Simulation summary

[RPBE] AlTa8TiC6 [P-6m2]: net moment = 0.0 μB/atom
[r2SCAN0] Ti2ZnNiO6 [R3]: net moment = 0.2 μB/atom
[DFT (LDA)] SnRuPb2O6 [P4/mmm]: net moment = 0.1 μB/atom
[DFT (PBEsol)] ferric niobate [Cmmm], under biaxial strain of -1% in the (001) plane (remark: not the ground state): net moment = 0.8 μB/atom
[DFT (PBE)] VSiCSn [P3m1]: net moment = 0.8 μB/atom
[DFT (PBE)] CoBaS2 [P4/nmm]: net moment = 0.0 μB/atom
[DFT (PBE)] barium iron tantalate [P4/mmm] (remark: not the ground state): net moment = 0.4 μB/atom
[DFT (LDA)] VWS2Se2 [P3m1], under biaxial strain of +3% in the (0001) plane, other dimensions fixed: net moment = 0.1 μB/atom